DFT results

- the gas-phase dissociative electron attachment e⁻ + SnFCl3 → SnCl3⁻ + F: PBE0-D3(BJ)//ωB97X-D3(BJ) (remark: not checked against measurements) minimum energy thermochemically required for the reaction at 0 K 0.43 eV
- gas-phase ion-pair formation e⁻ + GeCl(OMe) → Ge(OMe)⁺ + Cl⁻ + e⁻: r2SCAN-D4//ωB97X-D3(BJ) (remark: not checked against measurements) minimum energy thermochemically required for the reaction at 0 K 7.33 eV